CoOsF6 (R-3) was studied in PBEsol+SOC (remark: doubtful: the moment doesn't fit the electron count, so bands are partly filled on this k-mesh), where its calculated occupied-unoccupied gap equals 0.085 eV.

Within HSE12s, a substitutional Br impurity at the Se site (site 2 of 4) in ordered Cd₀.₃₇₅Zn₀.₆₂₅Se₀.₅Te₀.₅ (R3m) (25% Br) is found to have a calculated occupied-unoccupied gap of 0.000 eV.

Neutral N on the Cl site in BaN₃Cl (P2₁/m) (30-atom cell) was studied in optB88-vdW, where its calculated occupied-unoccupied gap equals 0.786 eV.

Within DFT (PBEsol), a substitutional In impurity at the Sn site (site 5 of 5) in ordered Sn₀.₃₁₂₅Ge₀.₆₈₇₅ (Pm) (1 in 10) is found to have a calculated occupied-unoccupied gap of 0.000 eV.

Neutral Li at an interstitial site in MnB₂TiO₆ (R3̄) (40-atom cell) was studied in HSE06 hybrid DFT (remark: doubtful: the run may have ended in a false, metastable or unconverged electronic or spin state), where its calculated occupied-unoccupied gap equals 0.089 eV.

Within HSE06 hybrid DFT, a substitutional Zn impurity at the Mg site in CaMgP (I4/mmm) (1 in 10) is found to have a calculated occupied-unoccupied gap of 0.110 eV.

A substitutional Pb impurity at the Al site (site 2 of 2) in InGaAlSb₃ (Pm) (1 in 4) was studied in HSE06 hybrid DFT, where its calculated occupied-unoccupied gap equals 0.000 eV.

Within DD-r2SCANH, a neutral F monovacancy in NaSrCuF₆ (P312) (27-atom cell) is found to have a calculated occupied-unoccupied gap of 6.053 eV, a total magnetic moment per cell of 5 μB and a maximum spin magnetic moment on a single atom of 1.468 μB.

Within DFT-LDA, chalcopyrite CdSnAs₂ (I4̄2d) is found to have a calculated occupied-unoccupied gap of 0.035 eV.

Within DFT (PBEsol), a substitutional In impurity at the Ga site in Ga₄GeSb₂Te (I4̄2m) (1 in 16) is found to have a calculated occupied-unoccupied gap of 0.000 eV.

Within DFT-LDA, ordered PbSe₀.₅S₀.₅ (P4/mmm) (under +0.75% of biaxial strain in the (001) plane) is found to have a calculated occupied-unoccupied gap of 0.070 eV.

Within DFT (PBEsol), a substitutional H impurity at the O site (next to 2 Mo and 2 Ni) in Ni₂Mo₃O₈ (P6₃mc) (1 in 16) (remark: doubtful: the moment doesn't fit the electron count, so bands are partly filled on this k-mesh) is found to have a calculated occupied-unoccupied gap of 0.000 eV.

Within DD-RSH-CAM, a substitutional Mg impurity at the Ge site (6-fold site) in monoclinic CaGe₂O₅ (1 in 8) is found to have a calculated occupied-unoccupied gap of 5.228 eV, a total magnetic moment per cell of 2 μB and a maximum spin magnetic moment on a single atom of 0.829 μB.

Within DFT (PBEsol), a substitutional Si impurity at the Sb site (site 3 of 4) in ordered Ga₀.₂Al₀.₈As₀.₂Sb₀.₈ (R3m) (1 in 28) is found to have a calculated occupied-unoccupied gap of 0.000 eV.

Within HSE06 hybrid DFT, a substitutional Te impurity at the P site (site 4 of 4) in Ga₆P₄AsSb (P3m1) (1 in 16) is found to have a calculated occupied-unoccupied gap of 0.000 eV.

Within TPSS, ZrPtSi (Pnma) is found to have a calculated occupied-unoccupied gap of 0.000 eV.

Within vdW-DF3-opt2, ordered In₀.₇₅Ga₀.₂₅As (P4̄m2) is found to have a calculated occupied-unoccupied gap of 0.000 eV.

Within DFT (PBEsol), a substitutional Fe impurity at the Mg site in NiAs-type MgTe (P6₃/mmc) (1 in 36) is found to have a calculated occupied-unoccupied gap of 0.082 eV.

Within DFT (PBEsol), a neutral Si monovacancy (site 2 of 3) in Si₆CGe₅ (P1) (36-atom cell) is found to have a calculated occupied-unoccupied gap of 0.000 eV.

A neutral Sb monovacancy (site 2 of 5) in ordered In₀.₁₂₅Ga₀.₈₇₅As₀.₃₇₅Sb₀.₆₂₅ (Pm) (32-atom cell) was studied in HSE06 hybrid DFT, where its calculated occupied-unoccupied gap equals 0.000 eV.

A substitutional Zn impurity at the S site in InS (Pnnm) (1 in 16) was studied in r2SCAN+SOC, where its calculated occupied-unoccupied gap equals 0.000 eV.

Within HSE06 hybrid DFT, a substitutional Y impurity at the Zr site (site 1 of 2) in ZrPdAs (P6₃/mmc) (1 in 16) is found to have a calculated occupied-unoccupied gap of 0.000 eV.

MgPbSn4Se6 (P2/m) was studied in r2SCAN meta-GGA (remark: doubtful: the k-points may have missed a band edge, or a crossing of bands), where its calculated occupied-unoccupied gap equals 0.024 eV.

A substitutional Pb impurity at the Al site in CuHg₂AlSe₄ (I4̄) (1 in 4) was studied in rVV10, where its calculated occupied-unoccupied gap equals 0.000 eV.

Ba4O3 (P-43m) was studied in Hartree-Fock, where its calculated occupied-unoccupied gap equals 4.492 eV.

Within r2SCAN+rVV10, a substitutional Co impurity at the Al site in calcium titanate-type MgAl₂O₄ (1 in 20) is found to have a calculated occupied-unoccupied gap of 1.135 eV.

Within HSE06+D3(BJ), H₂VO₃ (C2/c) is found to have a calculated occupied-unoccupied gap of 3.135 eV and a maximum spin magnetic moment on a single atom of 0.808 μB.

A substitutional Zn impurity at the Pd site in TiPdSi (Pnma) (1 in 16) was studied in DFT (PBEsol), where its calculated occupied-unoccupied gap equals 0.000 eV.

Within HSE06 hybrid DFT, a substitutional Ga impurity at the Pd site in PdSnSe₃ (C2/m) (1 in 6) is found to have a calculated occupied-unoccupied gap of 0.487 eV, a total magnetic moment per cell of 1 μB and a maximum spin magnetic moment on a single atom of 0.220 μB.

Within r2SCAN meta-GGA, a substitutional Hf impurity at the Nb site in t-LaNbO₄ (25% Hf) is found to have a calculated occupied-unoccupied gap of 0.000 eV.

Within WC, a substitutional Rh impurity at the Ga site in TlSe-type In₀.₅Ga₀.₅Te (1 in 8) is found to have a calculated occupied-unoccupied gap of 0.000 eV.

A neutral Cd-on-Zn antisite (next to 4 S) in Cd4Zn2S5Te (P3m1) (36-atom cell) was studied in DFT-LDA, where its calculated occupied-unoccupied gap equals 0.142 eV.